Simulation summary

Compound	Symmetry	Case	Functional	Work function [eV]
(10$\bar{1}$0)-oriented Cu$_2$CeMg surface	P6$_3$/mmc	11.8 Å film	PBEsol	3.04